With r2SCAN+rVV10, we obtain for Li12HgCd5S12 [P-42m] a cell volume per atom of 19.2 Å^3/atom.
Calculations on Li23N8H [Pmn21] with HSE06 yield a cell volume per atom of 8.4 Å^3/atom.
With r²SCAN, we obtain for Nb3Cu2Pb2 [I4/mmm] a cell volume per atom of 20.0 Å^3/atom.
Calculations on Ga15N15OTc [Cm] with HSEsol yield a cell volume per atom of 11.4 Å^3/atom.
With r²SCAN, we obtain for Hf2N4Tl3Zr4 [P-6m2] a cell volume per atom of 16.4 Å^3/atom.
Calculations on Nb15O37 [C2/m] with r²SCAN yield a cell volume per atom of 14.1 Å^3/atom.
With r2SCAN+U, we obtain for Sc16W7O46 [C2/m] a cell volume per atom of 11.7 Å^3/atom.
With HSE06, we obtain for VAsO4 [Cmcm] a cell volume per atom of 11.6 Å^3/atom.
Calculations on Nd2Ni2S [R-3m] with r²SCAN yield a cell volume per atom of 21.0 Å^3/atom.
With r2SCAN+rVV10, we obtain for Cs2WO(O2)F4 [P-1] a cell volume per atom of 17.5 Å^3/atom.
With r²SCAN, we obtain for ordered SiTe1.25Se0.75 [I-4] a cell volume per atom of 61.6 Å^3/atom.
Calculations on As4Ga2GeZn [I-42m] with HSE06 yield a cell volume per atom of 22.9 Å^3/atom.